Computed values

Task: estimate the PBE0-D3(BJ)//ωB97X-D3(BJ) result for the gas-phase dissociative electron attachment e⁻ + Hf(CH2SiMe3)Cl3 → Hf(CH2SiMe3)Cl2 + Cl⁻ (remark: not checked against measurements).
Answer: thermodynamic threshold energy at 0 K 1.83 eV

Task: estimate the B2GP-PLYP-D3(BJ)//ωB97X-D3(BJ) result for the gas-phase dissociative electron attachment e⁻ + GeEt3Cl → GeEt2Cl + C2H5⁻ (remark: not checked against measurements).
Answer: thermodynamic threshold energy at 0 K 3.57 eV

Q: What does PBE0-D3(BJ)//ωB97X-D3(BJ) give for the gas-phase ion-pair formation e⁻ + SnMe(NMe2)3 → Sn(NMe2)3⁺ + CH3⁻ + e⁻ (remark: not checked against measurements)?
A: The thermodynamic threshold energy at 0 K is 8.93 eV.

Task: estimate the ωB97M-V//ωB97X-D3(BJ) result for the gas-phase dissociative ionization e⁻ + RuCp(allyl) → Ru(allyl) + Cp⁺ + 2 e⁻ (remark: not checked against measurements).
Answer: thermodynamic threshold energy at 0 K 12.65 eV

Task: estimate the ωB97M-V//ωB97X-D3(BJ) result for Mo(NH3)⁻ formation from gaseous Mo(CO)(NH3) by electron-induced dipolar dissociation with loss of CO⁺ (remark: not checked against measurements).
Answer: thermodynamic threshold energy at 0 K 15.08 eV

Q: What does r²SCAN-D4//ωB97X-D3(BJ) give for the gas-phase dissociative electron attachment e⁻ + GaMe(NEt2) → Ga(NEt2) + CH3⁻ (remark: not checked against measurements)?
A: The thermodynamic threshold energy at 0 K is 1.20 eV.

Q: What does PBE0-D3(BJ)//ωB97X-D3(BJ) give for the gas-phase dissociative electron attachment e⁻ + MoO2Cl(NEtMe) → MoO2(NEtMe) + Cl⁻ (remark: not checked against measurements)?
A: The thermodynamic threshold energy at 0 K is 0.81 eV.

Q: What does r²SCAN-D4//ωB97X-D3(BJ) give for the gas-phase dissociative ionization e⁻ + GeF4(NMe3) → GeF3(NMe3)⁺ + F + 2 e⁻ (remark: not checked against measurements)?
A: The thermodynamic threshold energy at 0 K is 11.62 eV.

Task: estimate the B2GP-PLYP-D3(BJ)//ωB97X-D3(BJ) result for the gas-phase dissociative electron attachment e⁻ + Sn(O2CH) → Sn + O2CH⁻ (remark: not checked against measurements; an atom's spin-orbit lowering may be too small).
Answer: thermodynamic threshold energy at 0 K 0.66 eV

Q: What does B2GP-PLYP-D3(BJ)//ωB97X-D3(BJ) give for the gas-phase DEA reaction CF3CH2CF3 + e⁻ → CF3CHCF3 + H⁻ (parent molecule: 1,1,1,3,3,3-hexafluoropropane) (remark: not checked against measurements)?
A: The thermodynamic threshold energy at 0 K is 3.89 eV.

Q: What does CCSD(T)//ωB97X-D3(BJ) give for Cl⁺ fragment ion production via e⁻ + MoCl(NH2) → Mo(NH2) + Cl⁺ + 2e⁻ in the gas phase (remark: not checked against measurements; a structure keeps a stray imaginary mode)?
A: The thermodynamic threshold energy at 0 K is 17.37 eV.

Q: What does B2GP-PLYP-D3(BJ)//ωB97X-D3(BJ) give for the gas-phase ion-pair formation e⁻ + SnHEt → SnEt⁺ + H⁻ + e⁻ (remark: not checked against measurements)?
A: The thermodynamic threshold energy at 0 K is 8.66 eV.

Q: What does ωB97M-V//ωB97X-D3(BJ) give for the gas-phase dissociative electron attachment e⁻ + ScH(NHMe)2 → Sc(NHMe)2⁻ + H (remark: not checked against measurements)?
A: The thermodynamic threshold energy at 0 K is 2.60 eV.

Q: What does CCSD(T)//ωB97X-D3(BJ) give for the gas-phase dissociative ionization e⁻ + SiCl2(NCMe) → SiCl(NCMe) + Cl⁺ + 2 e⁻ (NCMe: acetonitrile) (remark: not checked against measurements)?
A: The thermodynamic threshold energy at 0 K is 17.04 eV.

Task: estimate the ωB97M-V//ωB97X-D3(BJ) result for the gas-phase ion-pair dissociation e⁻ + WHF5 → WF5⁺ + H⁻ + e⁻ (remark: not checked against measurements).
Answer: thermodynamic threshold energy at 0 K 10.33 eV

Task: estimate the CCSD(T)//ωB97X-D3(BJ) result for the gas-phase dissociative electron attachment e⁻ + AlMe2(NCO) → AlMe(NCO) + CH3⁻ (remark: not checked against measurements).
Answer: thermodynamic threshold energy at 0 K 3.53 eV

Task: estimate the PBE0-D3(BJ)//ωB97X-D3(BJ) result for the gas-phase dissociative ionization e⁻ + InMeBr2 → InMeBr⁺ + Br + 2 e⁻ (remark: not checked against measurements).
Answer: thermodynamic threshold energy at 0 K 10.22 eV

Task: estimate the B2GP-PLYP-D3(BJ)//ωB97X-D3(BJ) result for the gas-phase dissociative ionization e⁻ + SnEt2Cl2 → SnEt2Cl + Cl⁺ + 2 e⁻ (remark: not checked against measurements).
Answer: thermodynamic threshold energy at 0 K 16.92 eV

Task: estimate the ωB97M-V//ωB97X-D3(BJ) result for the gas-phase dissociative electron attachment e⁻ + InMe(OH) → In(OH) + CH3⁻ (remark: not checked against measurements).
Answer: thermodynamic threshold energy at 0 K 0.61 eV

Q: What does ωB97M-V//ωB97X-D3(BJ) give for dissociative electron capture by SiH(CF3) in the gas phase giving SiH + CF3⁻ (remark: not checked against measurements)?
A: The thermodynamic threshold energy at 0 K is 1.30 eV.

Q: What does ωB97M-V//ωB97X-D3(BJ) give for the gas-phase dissociative ionization e⁻ + Mo(NtBu)F → MoF + NtBu⁺ (rearranged) + 2 e⁻ (remark: not checked against measurements)?
A: The thermodynamic threshold energy at 0 K is 10.67 eV.

Q: What does B2GP-PLYP-D3(BJ)//ωB97X-D3(BJ) give for the gas-phase ion-pair dissociation e⁻ + SnOI2 → SnOI⁺ (rearranged) + I⁻ + e⁻ (remark: not checked against measurements)?
A: The thermodynamic threshold energy at 0 K is 6.57 eV.

Q: What does ωB97M-V//ωB97X-D3(BJ) give for the gas-phase dissociative ionization e⁻ + dmbd → CH3C(CH2)CCH2⁺ + CH3 + 2 e⁻ (parent molecule: 2,3-dimethyl-1,3-butadiene)?
A: The thermodynamic threshold energy at 0 K is 11.03 eV.

Q: What does ωB97M-V//ωB97X-D3(BJ) give for the gas-phase ion-pair formation e⁻ + TeMe(SH) → TeMe⁺ + SH⁻ + e⁻ (remark: not checked against measurements)?
A: The thermodynamic threshold energy at 0 K is 8.27 eV.